{"formula": "AuPaCl6", "sg": "P-1", "xc": "r²SCAN+rVV10", "mean Bader charge (Au) [e]": 0.39, "mean Bader charge (Pa) [e]": 2.64, "mean Bader charge (Cl) [e]": -0.50}
{"formula": "LaTi₄P₆O₂₄", "sg": "P1", "xc": "r²SCAN+U", "mean Bader charge (La) [e]": 2.32, "mean Bader charge (Ti) [e]": 2.43, "mean Bader charge (P) [e]": 3.90, "mean Bader charge (O) [e]": -1.48}
{"formula": "PtIrTaTi", "sg": "I4̄m2", "xc": "r2SCAN", "mean Bader charge (Ti) [e]": 1.41, "mean Bader charge (Ta) [e]": 1.26, "mean Bader charge (Ir) [e]": -1.34, "mean Bader charge (Pt) [e]": -1.33}
{"formula": "SnZr₃CN", "sg": "P3̄m1", "xc": "r2SCAN", "mean Bader charge (Zr) [e]": 1.69, "mean Bader charge (Sn) [e]": -0.99, "mean Bader charge (C) [e]": -2.11, "mean Bader charge (N) [e]": -1.96}
{"formula": "LaPtZn2", "sg": "Cmcm", "xc": "r2SCAN", "mean Bader charge (La) [e]": 1.48, "mean Bader charge (Pt) [e]": -1.42, "mean Bader charge (Zn) [e]": -0.03}
{"formula": "C₂₀H₁₂Cl₄N₂O₂", "sg": "P1̄", "xc": "r²SCAN+rVV10", "mean Bader charge (C) [e]": 0.19, "mean Bader charge (H) [e]": 0.17, "mean Bader charge (O) [e]": -1.21, "mean Bader charge (N) [e]": -1.31, "mean Bader charge (Cl) [e]": -0.21}
{"formula": "Nb₂PaCaO₈", "sg": "I4̄", "xc": "r2SCAN", "mean Bader charge (Ca) [e]": 1.64, "mean Bader charge (Pa) [e]": 2.80, "mean Bader charge (Nb) [e]": 2.77, "mean Bader charge (O) [e]": -1.25}
{"formula": "MnNaGeF₅", "sg": "C2/c", "xc": "r²SCAN+U", "mean Bader charge (Na) [e]": 0.91, "mean Bader charge (Mn) [e]": 1.65, "mean Bader charge (Ge) [e]": 1.53, "mean Bader charge (F) [e]": -0.82}
{"formula": "InZn₈Au₂", "sg": "C2/m", "xc": "r2SCAN", "mean Bader charge (Au) [e]": -0.91, "mean Bader charge (Zn) [e]": 0.19, "mean Bader charge (In) [e]": 0.28}
{"formula": "BiCdBa₂As", "sg": "Cmc2₁", "xc": "r²SCAN+rVV10", "mean Bader charge (Ba) [e]": 1.29, "mean Bader charge (Cd) [e]": 0.17, "mean Bader charge (Bi) [e]": -1.32, "mean Bader charge (As) [e]": -1.42}
{"formula": "PuRb₃O₄", "sg": "P2/c", "xc": "r²SCAN+U", "mean Bader charge (Rb) [e]": 0.83, "mean Bader charge (Pu) [e]": 2.51, "mean Bader charge (O) [e]": -1.25}
{"formula": "W₂Ti₄C₃As₃", "sg": "C2/c", "xc": "r2SCAN", "mean Bader charge (Ti) [e]": 1.58, "mean Bader charge (W) [e]": 1.25, "mean Bader charge (C) [e]": -1.85, "mean Bader charge (As) [e]": -1.09}
{"formula": "V5MnRu6", "sg": "Cmmm", "xc": "r2SCAN", "mean Bader charge (V) [e]": 1.13, "mean Bader charge (Mn) [e]": 0.66, "mean Bader charge (Ru) [e]": -1.06}
{"formula": "CaLa2CrO6", "sg": "P-1", "xc": "r²SCAN+U", "mean Bader charge (Ca) [e]": 1.53, "mean Bader charge (La) [e]": 2.13, "mean Bader charge (Cr) [e]": 2.09, "mean Bader charge (O) [e]": -1.31}
{"formula": "TaCaKS₄", "sg": "P2₁/m", "xc": "r²SCAN+rVV10", "mean Bader charge (K) [e]": 0.85, "mean Bader charge (Ca) [e]": 1.55, "mean Bader charge (Ta) [e]": 2.04, "mean Bader charge (S) [e]": -1.11}
{"formula": "IrMnY", "sg": "Imma", "xc": "r2SCAN", "mean Bader charge (Y) [e]": 1.59, "mean Bader charge (Mn) [e]": 0.16, "mean Bader charge (Ir) [e]": -1.75}